Computed values

formula & symmetry & system & theory & result & lab value \\
\hline
hexagonal TlHf2GeTe2 & P63/mmc, #194 & face: (0 0 1) & r²SCAN+rVV10 & Wulff-shape surface energy Σγ_hkl A_hkl/ΣA_hkl 0.65 J/m2; fractional area of the dominant set of symmetry-equivalent faces on the Wulff polyhedron 47 %; flatness of the Wulff construction 1.99; elongation of the equilibrium morphology 1; energy of formation for a particle 5 nanometres in size -0.599 eV atom⁻¹; contribution of {0001} to the surface area of the equilibrium crystal shape (ECS) 47 % & - \\
hexagonal Hf5Ni15C & P63mc, #186 & no spin & DFT (r2SCAN) & E_form -0.41 eV atom⁻¹ & - \\
orthorhombic Zr3Si2As4 & Pnma, #62 & - & DFT (r2SCAN) & cell volume per atom 18.4 Å^3/atom & - \\
Be4TeSe3 & Pmm2 & - & r²SCAN+rVV10 & net magnetic moment μ 0.00 μB/atom & - \\
TcFeAl2 & Fm-3m & - & DFT (r2SCAN) & mass per unit volume 6.47 g/cm3; ΔE vs. competing phases 128 meV/atom; cohesive energy (E_coh) 4.80 eV atom⁻¹; density of states at the Fermi level 0.51 per eV per atom & - \\
orthorhombic Hf2V2WO12 & Pbcn, #60 & - & DFT (r2SCAN) & shear modulus 30 GPa; tensile modulus 75 GPa & - \\
tetragonal lanthanum oxybromide & P4/nmm, #129 & - & r²SCAN+rVV10 & mass per unit volume 6.13 g/cm3; cohesive energy (E_coh) 6.19 eV atom⁻¹ & density = 6.11 g/cm³ (PbFCl type, X-ray density from lattice constants, X-ray diffraction) \\
hexagonal Mg3In2Cl8 & P63mc, #186 & - & r²SCAN+rVV10 & cell volume per atom 27.0 Å^3/atom & - \\
Zn2SeF2 & P-4m2 & - & r²SCAN+rVV10 & E_form -1.60 eV atom⁻¹ & - \\
monoclinic MnFeSi2 & P21, #4 & (2 0 1) surface & DFT (r2SCAN) & E_surf 1.98 J/m2 & - \\
cubic In4SnS4 & Pa-3, #205 & - & HSEsol & calculated min. direct gap 2.18 eV; calculated energy gap including spin-orbit interaction 2.11 eV; mass per unit volume 4.95 g/cm3; ΔE vs. competing phases -32 meV/atom & In4SnS4 (cubic): density = 4.981 g/cm³ (calculated from X-ray cell) \\
tetragonal Y3As2O & P4/nmm, #129 & (1 1 0) surface & DFT (r2SCAN) & E_surf 0.80 J/m2 & - \\